Simulation summary

formula; symmetry; theory; μ_0M [T]; spin polarization at E_F [%]
Ba4BiSbN; I4mm; r2SCAN+rVV10; 0.033; -23